Calculated properties

With RPBE, we obtain for an individual Cr atom on the (110) surface of Rh (remark: the same calculation in r2SCAN+rVV10 missed its lab check on barriers) an adatom migration barrier for hopping in the most favorable direction of 0.212 eV, an E$_{a}$ for hopping along the second-fastest diffusion direction of 1.048 eV and an exchange-mechanism migration barrier of the adatom at the surface of 0.510 eV. With r2SCAN+rVV10, we obtain for an individual Au atom on the (100) surface of Mo (remark: this method missed its lab check on barriers; the slab's magnetism may be an artefact) an adatom migration barrier for hopping in the most favorable direction of 0.515 eV and an E$_{a}$ for hopping along the second-fastest diffusion direction of 0.528 eV. Calculations on an individual O atom on the (100) surface of Nb with r2SCAN+rVV10 (remark: this method missed its lab check on barriers) yield an adatom migration barrier for hopping in the most favorable direction of 0.665 eV. With r2SCAN+rVV10 in VASP, we obtain for an individual Mo adatom on Al(111) at +3% (tensile) in-plane biaxial strain (remark: not checked against measurements; functionals disagree on its spin) an adatom migration barrier for hopping in the most favorable direction of 0.290 eV.